copper indium telluride (110) (I-42d) grown on tellurium(10-10) (P3₁21) by r2SCAN+rVV10 with HSE06 band edges → VBM of the film relative to the substrate 0.06 eV, CBM of the film relative to the substrate 0.48 eV